| Crystal | Symmetry | Method | Formation energy from the elements [eV per atom] |
|---|---|---|---|
| Sc₄MgHf₂ | R3̄m | r²SCAN | 0.0 |
| Ni₃Pt₂ | I4/mmm | r²SCAN | 0.0 |
| MnRhZn₄ | Immm | r²SCAN | -0.3 |
| Sc₄Zn₃Si | R3̄m | r²SCAN | -0.5 |
| LaPd₂P₂ | P4/nmm | r²SCAN | -1.1 |
| Ba2Ca2Bi2S | I4/mmm | r2SCAN+rVV10 | -1.6 |
| K2Pb2TeSe2 | C2/m | r2SCAN+rVV10 | -0.8 |
| InHf₂Te₄ | P2/m | r2SCAN+rVV10 | -0.8 |
| CsSrSbSe4 | P21/m | r2SCAN+rVV10 | -1.2 |
| Sc10B2Cl15 | P-1 | r²SCAN | -2.0 |
| K₃LuGe₂O₇ | P6₃/mmc | r²SCAN | -2.3 |
| Sr₂Au₃AlGe₄ | P4̄m2 | r²SCAN | -0.5 |
| AlCrSnO₆ | P4₂nm | r2SCAN+U | -2.2 |
| LaCu3O4 | Pm-3n | r2SCAN+U | -1.6 |
| Ca6As3O | Cmc21 | r2SCAN+rVV10 | -1.6 |
| Fe(SeO₃)₂ | P2₁/c | r2SCAN+U | -1.0 |
| Fe3Co4Si | I4/mmm | r²SCAN | -0.3 |
| Sc5Ni4Zn | P4/mmm | r²SCAN | -0.5 |
| C₁₂H₂₄Cl₂N₄NiO₁₈Sr₂ | P1̄ | r2SCAN+U+rVV10 | -1.0 |
| C₁₆H₆CuN₈ | P1̄ | r2SCAN+rVV10 | 0.3 |
| Rb₂MgPa₂Se₆ | C2/m | r2SCAN+rVV10 | -1.6 |
| Ba₆Pd₃O | Cmc2₁ | r²SCAN | -0.9 |
| Na₅Cu₃HAs₄O₁₆ | P1̄ | r2SCAN+U | -1.6 |
| FeAsO | P21/c | r²SCAN | -0.6 |
| Mg₂Cu₆P₅ | I4/mmm | r²SCAN | -0.2 |
| Pb₄GeTe₅ | I4 | r2SCAN+rVV10 | -0.4 |
| YTiCo11 | Imm2 | r²SCAN | -0.1 |
| K₃PaPu₂S₆ | C2/m | r2SCAN+rVV10 | -1.9 |
| PbGe₂Br₆ | C2/m | r2SCAN+rVV10 | -0.7 |
| Sc₃ZnO | Cmcm | r²SCAN | -1.5 |
| CaLa6OsI12 | R-3 | r2SCAN+rVV10 | -1.6 |
| SbCl₄F | I4̄ | r2SCAN+rVV10 | -1.2 |